Sr<sub>3</sub>Ni<sub>2</sub>O<sub>4</sub>(PO<sub>4</sub>)<sub>2</sub> [C2/m, No. 12]
functional: r²SCAN+U
maximum local moment m<sub>max</sub>: 0.86 Bohr magnetons
saturation magnetisation μ_0M_s: 0.04 T
magnitude of the spin polarization at the Fermi level: 78 %
energy by which FM order is favored over the best competing order: 33 meV per magnetic atom

MgFe2As2 [Pmma]
functional: r²SCAN
maximum local moment m<sub>max</sub>: 2.80 Bohr magnetons
saturation magnetisation μ_0M_s: 0.00 T
energy by which FM order is favored over the best competing order: -151 meV per magnetic atom

BiMnS2I [R3m]
functional: r²SCAN+rVV10
maximum local moment m<sub>max</sub>: 4.40 Bohr magnetons
saturation magnetisation μ_0M_s: 0.00 T
energy by which FM order is favored over the best competing order: -4 meV per magnetic atom

Fe<sub>2</sub>F<sub>5</sub> [C2, No. 5]
functional: r²SCAN+U
maximum local moment m<sub>max</sub>: 4.05 Bohr magnetons
saturation magnetisation μ_0M_s: 0.64 T
energy by which FM order is favored over the best competing order: -28 meV per magnetic atom